Computed values

compound  symmetry  case  theory  result
CuTcSc2  Fm-3m  -  r2SCAN+rVV10  compression modulus 122 GPa
ZnGa6  R-3  -  r²SCAN  ρ 6.52 g/cc; cohesive energy 2.49 eV/atom; total density of states (TDOS) at EF 0.362 per eV per atom
NaCa3Mn4Sn4  P4mm  double counting: fixed, bands: r2scan, kelvin: 600  r2SCAN+DMFT at 600 K with a fixed double counting, paramagnetic, with an assumed rate for phonons  ρ_DMFT(600 K) 615 μΩ·cm; thermopower S (DMFT, PM phase, 600 K) 31 μV/K
SrLiO  P4/nmm  -  GGA-PBEsol  magnetic moment 0.00 μB per atom
WTiLaCaO6  Pc  -  r2SCAN+U  elastic shear modulus 79 GPa; E 208 GPa
In4LaCa3  R-3m  -  r²SCAN  formation energy -0.60 eV/atom
Al5SbTe2  I-42m  -  HSE  calculated band gap Eg 0.96 eV
Ti4CsGe4Te4  Cmmm  spin-orbit: if heavy  Ziman's formula (on r2SCAN's electron-phonon coupling, with PBEsol's spin-orbit correction)  phonon-limited TCR at 300 K (r2SCAN, including any SOC correction) 0.378 % per K
Ca2Hf2ON3  R-3m  -  r²SCAN  cell volume per atom 12.8 Å3/atom
InPtTiLi  F-43m  -  r²SCAN  compression modulus 134 GPa
Sn4NaK3S6  Cm  -  r2SCAN+rVV10  ρ 3.40 g/cc; cohesive energy 3.52 eV/atom
MgNb4O10  P1  -  perturbation theory (r2SCAN)  electronic relative permittivity εel provided to AMSET 8.6